{"compound": "monoclinic AsSb2Te2", "space_group": "C2/m", "method": "r2SCAN+D4", "interlayer sliding barrier [meV/Å^2]": 2.65}
{"compound": "trigonal MnPt2Se6", "space_group": "P-31m", "method": "r2SCAN+rVV10", "interlayer sliding barrier [meV/Å^2]": 3.26}
{"compound": "alpha-bismuth telluride", "method": "r2SCAN+D4", "interlayer sliding barrier [meV/Å^2]": 2.36}
{"compound": "orthorhombic Br4Fe3O4Sb2", "space_group": "Cmce", "method": "r2SCAN+rVV10", "interlayer sliding barrier [meV/Å^2]": 9.07, "interlayer sliding barrier (at the harder gap if there are two) [meV/Å^2]": 9.07}
{"compound": "tetradymite-type Bi2Se2Te", "method": "optB86b-vdW", "interlayer sliding barrier [meV/Å^2]": 4.42, "interlayer sliding barrier (at the harder gap if there are two) [meV/Å^2]": 4.42}
{"compound": "trigonal AlGeTe3", "space_group": "P-31m", "method": "r2SCAN+D4", "interlayer sliding barrier [meV/Å^2]": 1.43}
{"compound": "rhombohedral Sn5Te6", "space_group": "R-3m", "method": "r2SCAN+rVV10", "interlayer sliding barrier [meV/Å^2]": 1.68, "interlayer sliding barrier (at the harder gap if there are two) [meV/Å^2]": 1.68}
{"compound": "hexagonal niobium diselenide", "space_group": "P63/mmc", "method": "vdW-DF-cx", "interlayer sliding barrier [meV/Å^2]": 4.28, "interlayer sliding barrier (at the harder gap if there are two) [meV/Å^2]": 4.28}
{"compound": "hexagonal aluminum monoselenide", "space_group": "P63/mmc", "method": "optB86b-vdW", "interlayer sliding barrier [meV/Å^2]": 1.08, "interlayer sliding barrier (at the harder gap if there are two) [meV/Å^2]": 1.08}
{"compound": "rhombohedral Ge2Te3", "space_group": "R-3m", "method": "r2SCAN+rVV10", "interlayer sliding barrier [meV/Å^2]": 2.95, "interlayer sliding barrier (at the harder gap if there are two) [meV/Å^2]": 2.95}
{"compound": "rhombohedral antimony telluride", "method": "r2SCAN+rVV10", "interlayer sliding barrier [meV/Å^2]": 2.81}
{"compound": "MoSeS", "space_group": "P-3m1", "method": "r2SCAN+D4", "interlayer sliding barrier [meV/Å^2]": 1.87, "interlayer sliding barrier (at the harder gap if there are two) [meV/Å^2]": 2.68}
{"compound": "SbTe2Se6", "space_group": "C2/m", "method": "r2SCAN+D4", "interlayer sliding barrier [meV/Å^2]": 1.47, "interlayer sliding barrier (at the harder gap if there are two) [meV/Å^2]": 1.47}
{"compound": "monoclinic Br4ORbW", "space_group": "C2/m", "method": "r2SCAN+rVV10", "interlayer sliding barrier [meV/Å^2]": 4.46, "interlayer sliding barrier (at the harder gap if there are two) [meV/Å^2]": 4.46}
{"compound": "CdI2-type silicon disulfide", "space_group": "P-3m1", "method": "rev-vdW-DF2", "interlayer sliding barrier [meV/Å^2]": 1.77, "interlayer sliding barrier (at the harder gap if there are two) [meV/Å^2]": 1.77}
{"compound": "monoclinic Cl4MnNa", "space_group": "C2/c", "method": "r2SCAN+rVV10", "interlayer sliding barrier [meV/Å^2]": 2.06}
{"compound": "rhombohedral S3SbSc", "space_group": "R-3m", "method": "r2SCAN+D4", "interlayer sliding barrier [meV/Å^2]": 1.17, "interlayer sliding barrier (at the harder gap if there are two) [meV/Å^2]": 1.28}
{"compound": "monoclinic As3GeSi2", "space_group": "C2/m", "method": "optB86b-vdW", "interlayer sliding barrier [meV/Å^2]": 2.44, "interlayer sliding barrier (at the harder gap if there are two) [meV/Å^2]": 2.44}
{"compound": "orthorhombic AlCY", "space_group": "Cmcm", "method": "rev-vdW-DF2", "interlayer sliding barrier [meV/Å^2]": 74.51, "interlayer sliding barrier (at the harder gap if there are two) [meV/Å^2]": 74.51}
{"compound": "monoclinic CIY", "space_group": "C2/m", "method": "r2SCAN+D4", "interlayer sliding barrier [meV/Å^2]": 0.71, "interlayer sliding barrier (at the harder gap if there are two) [meV/Å^2]": 0.71}
{"compound": "trigonal In2Te4V", "space_group": "P-3m1", "method": "r2SCAN+rVV10", "interlayer sliding barrier [meV/Å^2]": 1.57, "interlayer sliding barrier (at the harder gap if there are two) [meV/Å^2]": 1.57}
{"compound": "RuVTe3", "space_group": "P21/m", "method": "r2SCAN+rVV10", "interlayer sliding barrier [meV/Å^2]": 4.39, "interlayer sliding barrier (at the harder gap if there are two) [meV/Å^2]": 4.39}
{"compound": "trigonal tin ditelluride", "space_group": "P-3m1", "method": "vdW-DF3-opt2", "interlayer sliding barrier [meV/Å^2]": 8.19, "interlayer sliding barrier (at the harder gap if there are two) [meV/Å^2]": 8.19}
{"compound": "trigonal germanium ditelluride", "space_group": "P-3m1", "method": "vdW-DF3-opt2", "interlayer sliding barrier [meV/Å^2]": 9.92, "interlayer sliding barrier (at the harder gap if there are two) [meV/Å^2]": 9.92}
{"compound": "monoclinic H2O5V2", "space_group": "C2/m", "method": "r2SCAN+U+rVV10", "interlayer sliding barrier [meV/Å^2]": 17.74}
{"compound": "orthorhombic germanium telluride", "space_group": "Pnma", "method": "r2SCAN+D4", "interlayer sliding barrier [meV/Å^2]": 3.16, "interlayer sliding barrier (at the harder gap if there are two) [meV/Å^2]": 3.16}
{"compound": "rhombohedral GaSn6Te8", "space_group": "R-3", "method": "r2SCAN+rVV10", "interlayer sliding barrier [meV/Å^2]": 9.50, "interlayer sliding barrier (at the harder gap if there are two) [meV/Å^2]": 9.50}
{"compound": "orthorhombic Ba4Cu", "space_group": "Cmce", "method": "vdW-DF3-opt2", "interlayer sliding barrier [meV/Å^2]": 5.43, "interlayer sliding barrier (at the harder gap if there are two) [meV/Å^2]": 5.43}
{"compound": "monoclinic AsTe2", "space_group": "C2/m", "method": "r2SCAN+D4", "interlayer sliding barrier [meV/Å^2]": 2.39}
{"compound": "orthorhombic ordered SiTe0.5S0.5", "space_group": "Pmc21", "method": "r2SCAN+D4", "interlayer sliding barrier [meV/Å^2]": 34.10, "interlayer sliding barrier (at the harder gap if there are two) [meV/Å^2]": 34.10}
{"compound": "Ge3Te4", "space_group": "R-3m", "method": "r2SCAN+rVV10", "interlayer sliding barrier [meV/Å^2]": 1.68, "interlayer sliding barrier (at the harder gap if there are two) [meV/Å^2]": 1.68}
{"compound": "monoclinic SeTeW", "space_group": "C2/m", "method": "r2SCAN+D4", "interlayer sliding barrier [meV/Å^2]": 1.37, "interlayer sliding barrier (at the harder gap if there are two) [meV/Å^2]": 1.37}